{"compound": "3C-SiC", "system": "substitutional zinc on the silicon site, 3C polytype, charge +1, spin 3/2, about Td symmetry, nucleus: Si with 4 C at 1.88 to 1.89 Å, 3.46 Å from the atom with the most spin, mean of 12 alike", "method": "DD-PBE0 on HSE06 geometries", "remark": "the isotropic part lacks core polarization", "²⁹Si isotropic hf coupling (Axx + Ayy + Azz)/3 [MHz]": 1.57, "A_dip(²⁹Si) (A∥ = A_iso + 2A_dip) [MHz]": -0.09}
{"compound": "Si", "system": "lithium in an interstitial position neighboring a substitutional gold atom, charge 0, spin 1, about C3v symmetry, nucleus: Si with 3 Si at 2.35 to 2.36 Å, 1 Au at 2.45 Å and 1 Li at 2.70 Å, 2.45 Å from the atom with the most spin, mean of 3 alike", "method": "PBEsol on HSE06 geometries", "remark": "the ground state is unsure; the isotropic part lacks core polarization", "²⁹Si isotropic hf coupling (Axx + Ayy + Azz)/3 [MHz]": -38.5, "A_dip(²⁹Si) (A∥ = A_iso + 2A_dip) [MHz]": -11.1}